DFT results

r2SCAN-D4//ωB97X-D3(BJ) gives gaseous Zr(GeH3)Cl3 (name: trichloro(germyl)zirconium) (remark: not checked against measurements) an ionization energy (adiabatic, cation rearranged) of 8.70 eV.
HSE06 on r2SCAN geometries predicts that AlAs (F-43m) at a substitutional Si doping level of 6.8×10²⁰ cm⁻³ (As-site dopant fraction x = 3.12%) (periodic neutral impurities, r2SCAN lattice of the undoped host, spin-orbit coupling neglected) (remark: not checked against measurements) has a Fermi energy below the valence band edge for jellium doping of the pure host to the same hole density of 0.153 eV.